Calculated properties

Within DFT (PBEsol), hcp technetium is found to have a ρλ along the c-axis of 3.916 10⁻¹⁶ Ω m². LuPd2 in I4/mmm was studied in DFT (PBE), where its ρλ along the c-axis equals 10.65 10⁻¹⁶ Ω m². Within DFT (PBE), Ta2TiC3 in P-3m1 (in the Hf2TiC3 lattice) is found to have a ρλ along the c-axis of 9.347 10⁻¹⁶ Ω m². rhombohedral bismuth (1.5 GPa) was studied in DFT (PBE) (remark: doubtful), where its ρλ along the c-axis equals 120.0 10⁻¹⁶ Ω m².